Computed values

We ran DFT (r2SCAN) on the (11-20) La2CaP surface in R-3m, No. 166 (film thickness 6.0 Å) and found that its D(E) averaged from about 0.2 eV below to about 0.2 eV above EF is 1.454 states/eV per atom.

When the (100) AlZnNi4 surface in C2/m, No. 12 (film thickness 15.3 Å) is calculated with DFT (r2SCAN), the D(E) averaged from about 0.2 eV below to about 0.2 eV above EF is 0.867 states/eV per atom.